Simulation summary

We ran TASK on the (100) facet of CSi₇ in I-42m (12.9 Å film) and found that its theoretical energy band gap is 0.2 eV.
When the (0001) surface of RbMo3Se3 in P63/m (8.9 Å film) is calculated with DFT (LDA), the ionization potential is 4.8 eV.
When the (11-20) facet of LiPSr in P6₃/mmc (6.5 Å film) is calculated with DFT (r2SCAN), the electron affinity is 2.7 eV.
We ran HSE12 on a neutral P vacancy in Pd8Zn2P in P4/mmm (44-atom cell) and found that its DOS within ~0.4 eV of EF is 0.406 states/eV per atom.
When a (110) film of NiAu2Zn (about 8 Å thick, with Cu for the outermost Au) is calculated with TM, the DOS within ~0.2 eV of EF is 0.606 states/eV per atom.
We ran HISS on a (111) slab of GaMg₃ (about 12 Å thick, with Al for the outermost Ga) and found that its work function φ is 3.8 eV.
We ran MEAM (force field) on the (101) surface of PtNi8 in I4/mmm (12.8 Å film) and found that its γ_surf is 1.8 J/m2.
When the (100) surface of Sr2O5I in C2 (9.1 Å film) is calculated with DFT (r2SCAN), the mean nearest-neighbour distance is 2.043 Å, the distance between the top and bottom atomic planes of the slab is 7.878 Å and the minimum nearest-neighbour distance is 1.835 Å.
We ran DFT (r2SCAN) on Hf(Sc) (next to 6 S) in S₃Sc₄Se in Pm-3m (1 in 16) and found that its lattice constant a is 5.279 Å, its ⟨dNN⟩ (dopant site, 6-fold coordination) is 2.629 Å and its ΔV/V (per-atom volumes) is -0.383 %.
When a 2D slab of Cl₃LiZn is calculated with DFT (PBEsol), the ionization potential is 7.8 eV.
We ran hybrid DFT (HSE06) on a neutral Ta-on-Pt antisite in TaPt in P4/nmm (32-atom cell) and found that its DOS within ~0.4 eV of EF is 0.446 states/eV per atom.
We ran hybrid DFT (HSE06) on GaGe₃Ti₂ in Amm2 and found that its DOS within ~0.4 eV of EF is 0.268 states/eV per atom.